{"formula": "trigonal Br2GeLa2", "sg": "P-3m1", "case": "temperature: 300", "xc": "Boltzmann equation in r2SCAN+D4", "average lattice thermal conductivity at room temperature from the Boltzmann transport equation with r2SCAN [W/m-K]": 4.02}